DFT results

Calculations on TbVB4 (terbium vanadium boride) in #55 with DFT (r2SCAN) yield a Drude plasma frequency of 1.87 eV, an RMS Fermi velocity of 2.80 ×10⁵ m/s, a ρλ of 43.0 ×10⁻¹⁶ Ω m², a minimum plasma frequency of 1.50 eV, a largest principal value of ωp of 2.26 eV and a ρλ along the most favorable axis of 33.4 ×10⁻¹⁶ Ω m².
With DFT (r2SCAN), we obtain for intermetallic Sc5CoNi4 in #123 a Drude plasma frequency of 4.83 eV, an RMS Fermi velocity of 4.70 ×10⁵ m/s, a ρλ of 10.8 ×10⁻¹⁶ Ω m², a minimum plasma frequency of 2.48 eV, a largest principal value of ωp of 5.66 eV and a ρλ along the most favorable axis of 8.29 ×10⁻¹⁶ Ω m².
With r²SCAN+rVV10, we obtain for Sr2In3Bi3 in Pmmm a Drude plasma frequency of 5.15 eV, an RMS Fermi velocity of 8.87 ×10⁵ m/s, a ρλ of 17.6 ×10⁻¹⁶ Ω m², a minimum plasma frequency of 3.87 eV, a largest principal value of ωp of 5.75 eV and a ρλ along the most favorable axis of 15.0 ×10⁻¹⁶ Ω m².
Calculations on AuZn2 in I4/mmm with DFT (r2SCAN) yield a Drude plasma frequency of 8.69 eV, an RMS Fermi velocity of 13.6 ×10⁵ m/s, a ρλ of 9.14 ×10⁻¹⁶ Ω m², a minimum plasma frequency of 8.54 eV, a largest principal value of ωp of 8.76 eV and a ρλ along the most favorable axis of 9.03 ×10⁻¹⁶ Ω m².